Simulation summary

formula & space group & case & method & remark & result \\
\hline
TaNb4Ge3 & I4/mcm & (100) surface, 10.1 Å film & r2SCAN meta-GGA & - & electronic DOS in a window of about ±0.2 eV centered on the Fermi energy 0.773 states/eV per atom \\
ThPdPb & F-43m & Ir substituting for Pd, 1 in 8 & r2SCAN meta-GGA & - & unit-cell edge length a 6.839 angstrom; average distance from the impurity site to the 8 nearest atoms 2.941 angstrom; volume change per atom 0.007 % \\
rhombohedral In3Ga2As4Sb & #160 & (11-20) face, d_slab = 4.2 Å & HISS & - & VBM depth below vacuum 5.76 eV \\
tetragonal Nb3Au2 & #139 & - & HSE06 hybrid DFT & doubtful: it includes the strain energy of another functional's geometry & formation energy from the elements -0.19 eV/atom \\
monoclinic CoNi5 & #10 & (001) face, d_slab = 18.0 Å & DFT (PBEsol) & - & mean NN distance 2.427 angstrom; film thickness (nucleus to nucleus) 15.95 angstrom; minimum interatomic distance 2.406 angstrom \\
Ba2Au3 & R-3m & (10-11) surface, 12.2 Å film & HSEsol & doubtful: it includes the strain energy of another functional's geometry & surface energy γ 0.67 J/m2 \\
Ti3Sb & Pm-3m & - & SG4 & doubtful: it includes the strain energy of another functional's geometry & formation energy from the elements -0.42 eV/atom \\
monoclinic ZrSSe & #6 & niobium atom occupying a zirconium lattice site (next to 4 S and 2 Se), 1 of 8 replaced & HSE06+D3(BJ) & doubtful & total spin moment per cell 1 μB; largest atomic spin magnetic moment 0.497 μB \\
orthorhombic PdAu2Al6 & #71 & (100) face, d_slab = 8.5 Å & r2SCAN meta-GGA & - & E_vac − EF 4.47 eV \\
Ti4TaC4 & I4/m & neutral Ta vacancy, 36-atom cell & HSE06 hybrid DFT & - & electronic DOS in a window of about ±0.4 eV centered on the Fermi energy 0.266 states/eV per atom \\
tetragonal Nb5Te4 & #87 & lanthanum atom occupying a niobium lattice site (12-fold site), 1 of 15 replaced & r²SCAN+SOC & doubtful: it includes the strain energy of another functional's geometry & substitution energy 1.54 eV \\
alpha-quartz GeO2 & - & palladium atom occupying a germanium lattice site, 1 of 9 replaced & PET-OMat-S (machine-learned potential) & - & substitution energy 6.70 eV \\
cubic MgRh2Si & #225 & neutral magnesium vacancy, simulation box of 32 atoms & OFR2 & - & electronic DOS in a window of about ±0.4 eV centered on the Fermi energy 0.245 states/eV per atom \\
Ir2Cu3Al3 & P3m1 & neutral Al vacancy (6-fold site), 32-atom cell & vdW-DF-C09 & - & electronic DOS in a window of about ±0.4 eV centered on the Fermi energy 0.353 states/eV per atom \\
orthorhombic In2SeS & #44 & 2D sheet, thickness of 2 layers & rVV10 & - & me* 0.17 m_e \\
tetragonal Co2ZnGe & #123 & palladium atom occupying a cobalt lattice site, 1 of 16 replaced & BEEF-vdW & doubtful: the cells may be in different spin or electronic states, so their differences needn't come from the stated change & electronic DOS in a window of about ±0.4 eV centered on the Fermi energy 0.592 states/eV per atom \\
tetragonal MgSc2Pd3 & #123 & (101) face, d_slab = 9.3 Å & MVS & - & E_vac − EF 3.40 eV \\
Ca3PdZn8 & C2/m & - & r2SCAN meta-GGA & - & minimum interatomic distance 2.618 angstrom \\
Ir6NiGa5 & - & (001) slab, ≈13-Å-thick layer, film plane {110} in the underlying cubic frame & HSE06 hybrid DFT & - & electronic DOS in a window of about ±0.2 eV centered on the Fermi energy 0.233 states/eV per atom; spin polarisation near the Fermi level 11.95 %; largest atomic spin magnetic moment 1.285 μB \\
Ti2GaC MAX phase & #194 & chlorine atom occupying a carbon lattice site, 1 of 8 replaced & HSE06 hybrid DFT & doubtful & substitution energy 2.27 eV \\
rhombohedral CdHg3Te4 & #160 & (11-20) face, d_slab = 4.6 Å & r2SCAN meta-GGA & - & surface energy γ 0.14 J/m2 \\
tetragonal Y5InAl4 & #123 & (110) face, d_slab = 10.1 Å & r2SCAN meta-GGA & - & theoretical band-gap energy 0.00 eV \\
tetragonal SrAc2S2H4 & #139 & (100) face, d_slab = 8.3 Å & HSE06 hybrid DFT & - & surface energy γ 0.82 J/m2 \\
monoclinic In3AlN3P & #8 & (010) face, d_slab = 7.1 Å & r2SCAN meta-GGA & - & EA 3.95 eV \\